CuAl2 (space group I4/mcm), N-O pair (interstitial N and interstitial O), θ phase structure, 96-site supercell, 4.93 Å apart, sharing no host neighbours, N beside 4 Al, O beside 4 Al; r2SCAN (remark: not checked against measurements); pair binding energy (positive when binding is favorable) -0.041 eV